DFT results

When the point defect Sn_Y in cubic yttrium oxide (lowest-energy structure taken separately for each charge) is calculated with r2SCAN (remark: not checked against measurements), the algebraically smallest eigenvalue of P_ij, the elastic dipole tensor, in the -1 charge state with E_F at the valence-band edge (positive if the crystal expands) is 6.4 eV, the intermediate principal value of the force dipole tensor (elastic dipole, positive for dilation of the crystal) in the -1 charge state, E_F at the valence band top is 6.4 eV and the largest principal value of the elastic dipole tensor in charge state -1 with the Fermi level at the VBM (positive for lattice expansion) is 7.3 eV.

When the gas-phase reaction SiF3(OSiH3) → SiF3 + OSiH3 is calculated with a collision-limit estimate on CCSD(T)//PBE0-D3(BJ) (remark: not checked against measurements), the log₁₀ of the upper-bound high-pressure-limit rate coefficient in s⁻¹ at 200 °C is -49.1, the log₁₀ of the upper-bound high-pressure-limit rate coefficient in s⁻¹ at 300 °C is -37.4 and the log₁₀ of the upper-bound high-pressure-limit rate coefficient in s⁻¹ at 400 °C is -29.1.

When a Si dangling bond (backed by three O) near the interface of SiO2 on the polar faces of 4H-SiC (4.6 Å into the amorphous SiO2 from interface 1, the Si face, (0001), of 4H-SiC against SiO2, total charge 0, reaction: Si-H + HCl → Si-Cl + H2) is calculated with r2SCAN + harmonic transition-state theory (remark: one path at one site in one model; only H's modes are counted; no tunnelling; not checked against measurements), the KIE (k_H/k_D) of the forward reaction at 125 °C is 2.4 and the KIE (k_H/k_D) of the forward reaction at 400 °C is 1.9.

When the reaction In-O + H2O → In-OH + H-O of one molecule with one In-O bond in amorphous InGaZnO4 (at one 2.13 Å bond picked for a low transition state, with the attacked In bonded to 5 O, and the leaving O to 1 Ga and 2 In at angles of 94° and 120° to the bond, in the product) is calculated with r2SCAN+rVV10 (remark: a learned potential made the glass; other bonds change too; the attacked bond doesn't fully break), the distance of the departing oxygen atom from the attacked indium atom is 2.47 angstrom, the distance between the attacked In and the O of the molecule is 2.14 angstrom, the distance d(O–H) between the molecule's O and the H being transferred is 1.80 angstrom and the distance between the leaving O and the transferred H is 0.98 angstrom.

We ran PBEsol ΔSCF on r2SCAN+rVV10 geometries on a C atom (bonded to 3 H and N; one of 8 alike) of intact adsorbed Zr(NMe2)4 on a-SiO2 with OH coverage of 4.1 nm⁻² (adsorbed at a surface density of 0.69 × 10¹⁴ per cm²) (remark: its lab check passed, but had no case like this; one small patch, and a learned potential made the glass; the surface is metastable, as it has a lower form; at best metastable, as a reacted form is lower) and found that its C 1s BE (vs. E_vac of the adsorbate-free surface, one-point calibration to experiment) is 290.65 eV.

When 4H-SiC (P63mc) with N on 2.08% of the C sites (1.0×10²¹ cm⁻³) (periodic array of neutral dopants, site beside 4 Si (quasi-cubic), at the undoped r2SCAN lattice, site symmetry 3m, no spin-orbit coupling) is calculated with TASK on r2SCAN geometries (remark: the same calculation in HSE06 missed its lab check; another form is close in energy, and other methods may prefer it), the E_F − E_VBM is 3.297 eV, the optical m* for n-type carriers is 0.398 m_0 and the intraband plasma frequency is 1.87 eV.

When pseudomorphic Co on Pt(100) is calculated with PBEsol (remark: the same calculation in r2SCAN+rVV10 missed its lab check on wetting), the energy change per atom on transferring metal from its unstrained bulk to monolayer 1 (negative when it wets) is 0.29 eV, the per-atom energy of added monolayer 2 with the unstrained bulk metal as zero is 0.07 eV, the per-atom energy of added monolayer 3 with the unstrained bulk metal as zero is 0.15 eV, the excess surface energy of the monolayer-covered substrate over the bare substrate, bulk-metal reference is 0.60 J/m², the adsorption energy per atom of the first monolayer, free-atom reference (positive = exothermic) is 5.53 eV and the overlayer-to-subsurface energy difference per atom, E_sub − E_surf, for the first ML capped by one substrate layer is -0.61 eV.

When an O vacancy near the interface of amorphous Al2O3 on the (001) surface of bixbyite In2O3 (0.0 Å into the amorphous Al2O3 from interface 2, total charge +1, reaction: H in the O vacancy → the vacancy + H on a nearby anion) is calculated with r2SCAN (remark: one path at one site in one model; the products have a lower arrangement; not checked against measurements), the reverse energy barrier is 0.95 eV and the reaction energy is 0.92 eV.

When the third transition state in the aqueous cleavage of the Ge-Ge bond of Ge(GeH3)F2-GeH3 (a cluster model of germanium) by HF2⁻ (3 further explicit waters, etchant at 1 mol/L, associative path; at this point: 2 H transfers) is calculated with ωB97M-V/SMD//B3LYP-D4, the partial charge on the central Ge from IAO population analysis is 1.49 e and the IAO charge q(Ge) of the leaving atom is -0.29 e.

We ran RPBE ΔSCF on r2SCAN+rVV10 geometries on a C atom (bonded to 3 H and C, and to Ti of the surface; one of 2 alike) of intact adsorbed GaEt3 on clean (001)-oriented C54 TiSi2 surface (adsorbed at a surface density of 0.64 × 10¹⁴ per cm²) (remark: not checked against measurements; the thin slab distorts; the surface is metastable, as it has a lower form; at best metastable, as a reacted form is lower) and found that its C 1s CLS (reference: C bonded to 3 H and C in gas-phase Et3Ga, work function φ of the adsorbate-free surface added) is -1.65 eV.

We ran RPBE//rev-vdW-DF2 on AlI* → Al* + I* on Cu(111) (remark: this method puts whole depositions too far uphill) and found that its reaction energy E_rxn, non-interacting separate adsorbates is 0.70 eV.

When a freestanding ZnO thin film with (11-20) orientation and 3 cation layers derived from the wurtzite structure (P63mc) (before adsorption) is calculated with HSE06 on r2SCAN+rVV10 geometries (remark: not checked against measurements), the γ_surf (mean of both faces) is 1.08 J/m², the excess energy over wurtzite bulk (P63mc) is 653.1 meV per cation and the magnitude of the vacuum potential step across the slab is 0.00 eV.